First-principles data

O–Nb pair (neutral atoms, isolated), projectile: Nb, target: O at rest, energy: lab frame, scattering: classical, potential: repulsive part, state: lowest found | scalar-relativistic r2SCAN (remark: not checked against measurements) | nuclear stopping power per unit atomic number density at 681 eV 427 eV Å² | nuclear stopping power per unit atomic number density at 2042 eV 808 eV Å² | nuclear stopping power per unit atomic number density at 6807 eV 1350 eV Å² | nuclear stopping power per unit atomic number density at 20421 eV 1820 eV Å²
gas-phase reaction CF2CCHCCF → CF2CCCCF + H | ωB97M-V//PBE0-D3(BJ) | heat of reaction, ΔH, at 298 K 348.2 kJ mol⁻¹
MoBr₄* → MoBr₃* + Br* on Mo(110) precovered with 8.0 N/nm², surface cell area 1.12 nm² | optB88-vdW//rev-vdW-DF2 (remark: this method puts whole depositions too far uphill; the layer rearranges into a higher form than its reference, and a lower one may exist; an adsorbed state may be short-lived; it may split as it lands) | reaction energy E_rxn, non-interacting separate adsorbates -0.22 eV
bare m-HfO₂(-111) with adsorbed COS, associative (non-dissociative) adsorption at 0.76 nm⁻² | HSE06-D3//r2SCAN+rVV10 (remark: not checked against measurements) | adsorption energy E_ads (negative = exothermic) -1.58 eV
electron-induced dipolar dissociation of gaseous CuHF into F⁻ and CuH⁺ | ωB97M-V//ωB97X-D3(BJ) (remark: not checked against measurements) | 0 K thermochemical threshold energy 9.39 eV
the gas-phase dissociation RuCp(allyl)(CO) → RuCp(allyl) + CO | ωB97M-V//ωB97X-D3(BJ) (remark: not checked against measurements; far from the other functionals) | dissociation energy at 0 K 1.92 eV
N dopant at the O site of amorphous Ga-Zn-O with cation ratio Ga:Zn = 2:1, in place of an O atom that had three Ga nearest neighbors at 1.84, 1.86 and 1.89 Å | DD-PBE0 (remark: a learned potential made the glass; not checked against measurements, and a related check on crystals missed; one site in one model) | energy change on filling the oxygen vacancy from ½N₂ (charge 0 before and -1 after, Fermi level at the conduction band edge, negative if favourable) -1.71 eV | energy change on filling the oxygen vacancy from ½N₂ (charge +2 before and -1 after, Fermi level at the conduction band edge, negative if favourable) -3.97 eV
amorphous In-Zn mixed oxide with a molar In-to-Zn ratio of 1:5, O atom (bonded to 2 In and 2 Zn at 1.96 to 2.30 Å), quenched sample no. 2, free of defects | HSE06 on r2SCAN geometries (remark: such values missed their lab check; a learned potential made the glass) | oxygen-17 quadrupolar coupling C_Q 1.78 MHz
h-boron nitride, titanium-for-boron substitution | r2SCAN+rVV10 with HSE06 band edges (remark: such peaks were too low in GaN; this method missed its lab check on levels) | emission maximum assuming radiative hole capture by a center of charge 0 2.71 eV
adsorbate-free W(100), one impact of a neutral 8 eV He atom, incident along the normal, on a line that passes 0.35 Å from W 1.5 Å below the top and 1.87 Å from W 3.1 Å below the top, slab at 0 K, depths below the host's highest atom, negative above it | r2SCAN molecular dynamics (remark: one trajectory, not a mean) | kinetic energy of the projectile at t = 22.7 fs 2.43 eV | kinetic energy of the projectile at t = 28.2 fs 2.53 eV | kinetic energy of the projectile at t = 32.8 fs 5.56 eV | kinetic energy of the projectile at t = 36.6 fs 6.45 eV | kinetic energy of the projectile at t = 43.8 fs 7.03 eV | kinetic energy of the projectile at t = 47.3 fs 7.10 eV
fourth intermediate in the aqueous cleavage of the Si-N bond of Si(NH2)2(OH)-N(SiH3)2 (a cluster model of silicon nitride) by water (helped by H3PO4), 3 further explicit waters, etchant at 1 mol/L, associative path; at this point: adduct | ωB97M-V/SMD//B3LYP-D4 | Wiberg index of the scissile Si–N bond to the leaving group 0.61 | charge of the central Si in Knizia's intrinsic atomic orbital scheme 1.75 e | q_IAO(leaving N) -1.32 e
amorphous In-Ga-Zn oxide (In:Ga:Zn = 1:3:2), Ga atom (bonded to 5 O; 3.54 Å from the defect) at interstitial H (charge -1; as H on metal; nearest metals Zn at 1.6 Å, Ga at 1.8 Å, Zn at 2.8 Å, Zn at 2.9 Å and Ga at 2.9 Å) | r2SCAN (remark: not checked against measurements; a learned potential made the glass; usually not the lowest form at this charge; without the cell's charged background, about 0.2 eV higher per unit of positive charge; with the core hole its sign may differ) | initial-state Ga 1s core-level binding energy shift relative to the Ga average in the defect-free film -0.38 eV | initial-state Ga 1s core-level shift (CLS) from the same atom's binding energy in the pristine structure -0.31 eV
CH adsorbed on Si/Ti-terminated Ti5Si3(0001) | rev-vdW-DF2 (remark: this method missed its lab check; the program warned about an electronic state) | formation energy relative to CH₄(g) and H₂(g) 0.30 eV
bare Si0.5Ge0.5(100), with buckled dimers (p(2×2)), one impact of a neutral 25 eV Ar atom, incident along the normal, aimed at a point 0.1 Å from the highest Si atom, on a line that passes 0.10 Å from Si 0.9 Å below the top and 1.97 Å from Ge 3.1 Å below the top, slab at 0 K | r2SCAN (remark: not checked against measurements; one trajectory, not a mean) | residual energy change ΔE (relaxed slab and departed species at rest minus unperturbed slab and free projectile) 5.27 eV
polar orthorhombic (Pca21) HfO2 with Y on 3.12% of the cation sites and Ta on 3.12% of the cation sites, stress-free, one quasi-random Hf30YTaO64 cell, uniform polarization reversal with the polar and spacer layers swapping roles | PBEsol (remark: not checked against measurements; another path to the same state is lower) | activation barrier for ferroelectric switching 83.7 meV per formula unit
ferroelectric Pca2_1 Hf₀.₅Zr₀.₅O₂(001) film sandwiched between Mo(110) electrodes under short-circuit conditions, 8 cation planes thick, ordered alloy, bcc Mo strained to fit the film, single domain, polarization counted from cubic fluorite, with Si in place of all the outermost cations at its top interface, polarized away from the top interface, at the interface that the polarization points away from | r2SCAN+rVV10 (remark: not checked against measurements; the film reconstructed here) | interface distance d from the film's terminal cations to the electrode's first atomic layer 2.75 angstrom | electrode rumpling (first atomic layer) 0.38 angstrom | Bader charge per unit area of the electrode half nearer the interface 4.66 e/nm² | mean Bader charge on the outermost oxygen atoms of the film -1.42 e | greatest out-of-plane protrusion of the film's O atoms past its interfacial cation layer 1.57 angstrom
amorphous InGaZnO_x (In/Ga/Zn molar ratio 4/2/3), O atom (bonded to 3 In and 1 Zn; 2.42 Å from the defect) at an O vacancy (charge +2; the missing O was bonded to 2 In and 2 Zn; nearest metals In at 2.2 Å, Zn at 2.3 Å, Zn at 2.4 Å, In at 2.5 Å and In at 3.4 Å) | r2SCAN (remark: not checked against measurements; a learned potential made the glass; without the cell's charged background, about 0.2 eV higher per unit of positive charge; with the core hole its sign may differ) | initial-state O 1s core-level binding energy shift relative to the O average in the defect-free film 0.27 eV | initial-state O 1s core-level shift (CLS) from the same atom's binding energy in the pristine structure 0.51 eV
N solute at the fcc Ir Σ5 (001) twist grain boundary, most favorable segregation site, 1 solute per 0.74 nm² | r2SCAN | distance from the N solute to the nearest Ir atom 1.89 angstrom | QTAIM charge of the N solute -0.91 e | Voronoi volume of the N solute 10.7 Å3
amorphous Si₃N₄ film surface with NH₂ and NH site densities of 4.3 and 4.3 nm⁻², respectively, reaction [C4H10O3Si]H* + RuO4 → [C4H10O3Si]ORuO2(OH)* at a full inhibitor layer of butyltrihydroxysilane (bound by Si(nBu)(OH)3 + NH2* → SiC4H11O3* + NH3; 3.4 per nm²), 1.16 nm² supercell | optB88-vdW//r2SCAN+rVV10 (remark: not checked against measurements; its edge-sharing tetrahedra may be unusually reactive; one patch of a glass that a learned potential made; the slab has a lower form) | saddle-point energy relative to the isolated reactants 0.41 eV | activation energy E_a referenced to the adsorbed state 0.94 eV | reaction energy before product desorption, relative to the separated reactants -1.12 eV
oxygen vacancy with 2 incorporated hydrogen atoms near the interface of amorphous Al₂O₃ on amorphous InGaZn₄O₇, 0.2 Å into the a-InGaZn₄O₇ from interface 2 | r2SCAN (remark: one site in one model; a metastable level in HSE06; includes a wider rearrangement of the stack; the same calculation in HSE06 missed its lab check) | thermodynamic charge-state transition energy (+1/0) measured from the valence band top of amorphous InGaZn₄O₇ 1.28 eV
O vacancy near the interface of m-HfO₂(001) on a-SiO₂, site 1.7 Å inside monoclinic HfO₂, counted from interface 2, coordinated to 3 Hf | HSE06 (remark: one site in one model; not converged with the cell's size; this method missed its lab check) | (+2/+1) charge transition level above the VBM of monoclinic HfO₂ 4.12 eV | E_C(m-HfO₂) − E(+2/+1) 1.56 eV | thermodynamic charge-state transition energy (+2/+1) measured from the valence band top of amorphous SiO₂ 4.73 eV | trap depth below the conduction band of amorphous SiO₂, +2/+1 transition 2.75 eV
Al3Zr in Pm-3m, 0.2 at.% excess Zr | r2SCAN + transition-state theory with r2SCAN vibrations (remark: this method missed its lab check on diffusion in compounds; a lower path may exist) | activation energy for net-transport (non-tracer) diffusion of whole formula units at 300 °C 1.44 eV | lg(D/(cm²/s)) for net, non-tracer transport of entire formula units, T = 100 °C -24.4 | lg(D/(cm²/s)) for net, non-tracer transport of entire formula units, T = 300 °C -17.6 | lg(D/(cm²/s)) for net, non-tracer transport of entire formula units, T = 400 °C -15.7 | D_0(formula unit), net transport, not tracer 1e-05 cm²/s | activation volume ΔV* of the net-transport diffusion coefficient of complete formula units (not a tracer coefficient) 0.74 atomic volumes
a shorted capacitor of tetragonal (P4mm) BaTiO3 (001) between Pt(001) electrodes, 17 cation planes thick, ending in BaO, at -2% biaxial strain, fcc Pt strained to fit the film, abrupt single-domain model, planes counted from the interface that the polarization points away from | r2SCAN+rVV10 (remark: not checked against measurements) | DOS at the Fermi level in cation layer 1 0.015 per eV per cation | DOS at the Fermi level in cation layer 2 0.016 per eV per cation | DOS at the Fermi level in cation layer 3 0.00022 per eV per cation | DOS at the Fermi level in cation layer 4 0.0010 per eV per cation | DOS at the Fermi level in cation layer 5 8.7e-06 per eV per cation | DOS at the Fermi level in cation layer 6 6.6e-05 per eV per cation
gas-phase dissociative ionization e⁻ + GeCl4(NMe3) → GeCl3(NMe3)⁺ + Cl + 2 e⁻ | B2GP-PLYP-D3(BJ)//ωB97X-D3(BJ) (remark: not checked against measurements) | 0 K thermochemical threshold energy 9.02 eV
reaction of H₃PO₄ with Y(OH)₂(H₂O)–OY(OH)₂(H₂O) (model compound for Y₂O₃) that cleaves the Y–O linkage in aqueous solution, 3 extra explicit H2O, [etchant] = 1 M, incoming ligand coordinates to the metal first | ωB97M-V/SMD//B3LYP-D4 (remark: this method missed its lab check; in ωB97M-V/SMD it lies below a neighboring minimum, so is no barrier from that side; includes the metal's uptake of water; the metal may hold too few waters; forms with a further bridge, which can be much lower, were left out) | G(TS2) − G(separated reactants) for H transfer at 25 °C -142.8 kJ mol⁻¹
HZO in Pc, hafnium vacancy, polar orthorhombic phase, Hf and Zr in alternate (001) planes, charge -2, atom: O with 1 O at 1.48 Å, 1 Hf at 2.13 Å and 2 Zr at 2.27 to 2.76 Å, 2.1 Å from the defect | r2SCAN | O Bader charge q (ground state) -0.77 e | defect-induced change in the Bader charge on oxygen 0.55 e
cleavage of the Ta(NH₂)₄–NH₂ bond in gas-phase Ta(NH₂)₅ | ωB97M-V//ωB97X-D3(BJ) (remark: not checked against measurements) | dissociation energy at 0 K 3.54 eV
Ge_W defect 1.2 Å beneath the Si-terminated surface of tetragonal WSi₂(112), off-site relaxation of Ge | rev-vdW-DF2 (remark: a host atom moved far off its site; metastable, as the impurity lies lower away from the site) | Ge height above the topmost atoms of the clean surface -0.23 angstrom | off-center displacement of Ge 1.39 angstrom | nearest Ge–Si separation 2.48 angstrom | q_Bader(Ge) 0.00 e | max. host atom displacement 1.37 angstrom
amorphous In-Zn oxide (In:Zn = 1:2), O atom (neighbours In at 2.09 Å (which has 5 O), In at 2.10 Å (6 O), Zn at 2.15 Å (5 O), Zn at 2.15 Å (4 O); 2.5 Å from the defect) at interstitial H (charge -1; as H on metal; nearest metals Zn at 1.7 Å, Zn at 1.7 Å, Zn at 1.8 Å, Zn at 2.8 Å and In at 3.2 Å) | LAK on r2SCAN geometries (remark: such values missed their lab check; a learned potential made the glass; it may ionize in a larger cell; usually not the lowest form at this charge) | oxygen-17 quadrupolar coupling C_Q -3.39 MHz | quadrupole asymmetry parameter η 0.25
bilayer of α-In2Se3-type In2S3 (fourfold side down) on α-In2Se3-type In2S3 (fourfold side up) sliding from AcBbA BaAcB to AcBbA CbBaC stacking, sites labeled bottom to top, uppercase for anions and lowercase for cations | LDA (remark: not checked against measurements; a layer's own planes slip at some shifts, so it may keep its form only by symmetry; a change to the β form may be easier than sliding) | sliding barrier (out of AcBbA CbBaC stacking) 20.86 meV per unit cell | sliding barrier per area (out of AcBbA CbBaC stacking) 1.647 meV/Å² | sliding barrier (out of AcBbA BaAcB stacking) 19.98 meV per unit cell
planar-constrained hexagonal h-AlN with 16.7% of the cations replaced by Lu, lattice-matched in plane to wurtzite (0001), biaxially strained by -3%, one SQS supercell (Al₄₀Lu₈N₄₈) | PBEsol (remark: not checked against measurements) | relative energy (wurtzite film = 0) 578.1 meV per formula unit
CH₃C(C)C(CH)CH₃* + O* → CH₃C(C)C(C)CH₃* + OH* on Ru(0001) | harmonic transition-state theory on optB88-vdW//rev-vdW-DF2 (remark: the same calculation in rev-vdW-DF2 missed its lab check on barriers) | lg(k_f/s⁻¹) at 200 °C, site-normalised, unit coverages -2.1 | lg(k_f/s⁻¹) at 300 °C, site-normalised, unit coverages 0.6 | lg(k_f/s⁻¹) at 400 °C, site-normalised, unit coverages 2.5 | log₁₀(k_−1/s⁻¹), reverse step, per site with θ = 1 for each reacting adsorbate, T = 300 °C 4.2